Computed values

Within r2SCAN+rVV10, Sr3V2O8 (R-3m) is found to have a density of 4.54 g/cm³, an energy above competing phases of -94 meV/atom and a cohesive energy of 6.12 eV/atom.
Sb4S3 (R-3m) was studied in rev-vdW-DF2, where its density equals 5.27 g/cm³, its energy above competing phases equals 48 meV/atom and its states at Fermi level equals 0.05 per eV per atom.
Within r2SCAN+rVV10, LiHg2AlSe4 (I-4) is found to have a density of 6.11 g/cm³, an energy above competing phases of 17 meV/atom and a cohesive energy of 2.94 eV/atom.
tetragonal Be35Sn(CN2)36 (I-42m) was studied in DFT-r2SCAN, where its density equals 2.24 g/cm³, its energy above competing phases equals 70 meV/atom and its cohesive energy equals 5.74 eV/atom.
GdV3O9 (C2/c) was studied in r2SCAN+rVV10, where its density equals 3.19 g/cm³, its energy above competing phases equals 77 meV/atom and its cohesive energy equals 6.23 eV/atom.
Within DFT-r2SCAN, orthorhombic intermetallic Sc3Mg2Os (Cmmm) is found to have a density of 4.97 g/cm³, an energy above competing phases of -10 meV/atom, a cohesive energy of 4.20 eV/atom and a states at Fermi level of 0.32 per eV per atom.
Within r2SCAN+rVV10, CrO2F2 (P21/c) is found to have a density of 3.31 g/cm³, an energy above competing phases of 115 meV/atom and a cohesive energy of 4.27 eV/atom.
Within r2SCAN+D4, tetragonal Cu2MoSe4 (copper molybdenum selenide) (I-42m) is found to have a density of 5.46 g/cm³ and an energy above competing phases of 31 meV/atom.
LiSn2P3 (Cmc21) was studied in DFT-r2SCAN, where its density equals 3.82 g/cm³ and its cohesive energy equals 3.26 eV/atom.
Within r2SCAN+rVV10, Ti2V2Co (I4/mmm) is found to have a density of 6.18 g/cm³, an energy above competing phases of 13 meV/atom, a cohesive energy of 5.09 eV/atom and a states at Fermi level of 1.07 per eV per atom.
triclinic RbSbSe2 (P-1) was studied in r2SCAN+rVV10, where its density equals 4.67 g/cm³, its energy above competing phases equals -22 meV/atom and its cohesive energy equals 3.08 eV/atom.
Within r2SCAN+rVV10, monoclinic Ba2Cu2S3 (barium copper sulfide) (C2/m) is found to have a density of 4.65 g/cm³, an energy above competing phases of 83 meV/atom and a cohesive energy of 4.57 eV/atom.
orthorhombic intermetallic WRu6Ga5 (Cmmm) was studied in DFT-r2SCAN, where its density equals 11.51 g/cm³, its energy above competing phases equals -26 meV/atom, its cohesive energy equals 5.36 eV/atom and its states at Fermi level equals 0.46 per eV per atom.
Within DFT-r2SCAN, cubic cobalt sulfoantimonide (P213) is found to have a density of 7.12 g/cm³, an energy above competing phases of 21 meV/atom and a cohesive energy of 3.73 eV/atom. As measured, CoSbS (P213) has a density of 7.08 g/cm³ (ullmannite type, high-pressure modification, 298 K, X-ray density).
orthorhombic monocalcium ferrite (Cmcm) was studied in r2SCAN+U, where its density equals 4.78 g/cm³ and its energy above competing phases equals 21 meV/atom. Measurements on CaFe2O4 (Pnma) find a density of 4.68 g/cm³.
Within r2SCAN+rVV10, monoclinic ordered Mg0.5Hg0.5F2 (P21/c) is found to have a density of 6.79 g/cm³, an energy above competing phases of 39 meV/atom and a cohesive energy of 3.73 eV/atom.